Calculated properties

compound	symmetry	case	functional	remark	result	measured
ZnMnSn	P4/nmm	-	PET-OMat-S (machine-learned potential)	not the ground state; without LO-TO splitting	highest zone-center phonon 218 cm⁻¹	-
Pb4SSe3	R-3m	-	r2SCAN meta-GGA	without LO-TO splitting	highest zone-center phonon 206 cm⁻¹	-
rhombohedral Pb₂FeNaO₆	#146	-	GGA-PBEsol	doubtful	volume 13 Å³ per atom	-
rhombohedral NiVLa₂O₆	#148	-	PBEsol+SOC	not the ground state	density of states within about 0.2 eV of the Fermi level 0.565 states/eV per atom; largest spin moment on one atom 1.358 μB; largest orbital moment on one atom, in size 0.120 μB	-
tetragonal Cu₇Rh	#123	-	r2SCAN meta-GGA	-	phonon-limited resistivity at 300 K 6 μΩ cm	-
Sc4Al3N7	R3m	-	PET-OMat-S (machine-learned potential)	-	formation energy -1.6 eV per atom	-
hexagonal tungsten carbide	-	+0.8% axial strain in the [0001] direction	GGA-PBEsol	-	lowest optical phonon at the zone centre (negative if imaginary) 575.0 cm⁻¹	-
cubic AlIrMnTa	#216	-0.75% axial strain in the [111] direction	optPBE-vdW	-	energy relative to the unstrained cell 0.836 meV/atom; uniaxial stress, positive in tension -2.408 GPa	-
NaCdP	P4/nmm	-	HSE06 hybrid DFT	-	formation energy -0.3 eV per atom	-
Na2SrSiO4	I-42m	-	SOGGA11	doubtful: it relaxed to a cell whose proportions differ from the given one's by over 8%	bulk modulus 47 GPa	-
full-Heusler MnCo₂Sb	-	at 6 gigapascals	r2SCAN meta-GGA	-	lowest optical phonon at the zone centre (negative if imaginary) 211.5 cm⁻¹	-
monoclinic ordered Hg₀.₅Zn₀.₅Se₀.₂₅S₀.₇₅	#5	-	PET-OMAD-S (machine-learned potential)	-	volume 23 Å³ per atom	-
scheelite-type strontium molybdate	#88	-	HSE06+BSE	-	binding energy of the lowest direct exciton 1.750 eV; energy of the lowest bright exciton 3.814 eV; refractive index at 589 nm with excitons 2.026	refractive index = 1.94 (scheelite, single crystal)
rhombohedral Al₃RhMg₂	#166	-	rev-vdW-DF2	-	density of states within about 0.4 eV of the Fermi level 0.348 states/eV per atom	-
orthorhombic PdCa₂O₄	#65	-	SCAN+rVV10	doubtful	hole mass (harmonic mean over directions) 1.595 m_e	-
monoclinic TiNb₅	#12	-	PET-OMAD-S (machine-learned potential)	-	bulk modulus 137 GPa	-